Crystal; Case; Functional; Remark; Result
InGaZnO4 in the amorphous phase; Ga atom (bonded to 4 O at 1.82 to 1.89 Å), defect-free, melt-quenched sample 4; HSE06 on r²SCAN geometries; "such values missed their lab check; a learned potential made the glass"; ⁷¹Ga C_Q -12.9 MHz
reactant complex of the gas-phase ligand exchange Pt(MeCp)(CH3)3 + AlCl3 → Pt(CH3)3Cl + Al(MeCp)Cl2; singlet state; PW6B95-D3(BJ)//ωB97X-D3(BJ); not checked against measurements; enthalpy change from the free reactants at 298 K -74.8 kJ mol⁻¹
CH3CNC on the (0001) surface of ruthenium; -; r²SCAN+rVV10//rev-vdW-DF2; the same calculation in rev-vdW-DF2 missed its lab check; formation energy relative to CH4(g), NH3(g) and H2(g) 3.67 eV
L12 Al3Sc(111) / 1 atomic plane of rock-salt TiN(001) / L12 Al3Sc(111) junction; bottom to top, 3:10:3 surface-cell matching, strain up to 2.3%, close-packed rows parallel, leads aligned; PBEsol + Landauer transport; "the same calculation in r2SCAN missed its lab check on sharp joins of pure metals; an idealized interface"; "AR 1.67 fΩ m²; mean probability of electron backscattering at the interface 47.7 %; area-normalised Landauer conductance, G/A 0.2852 ×10¹⁵ S/m²"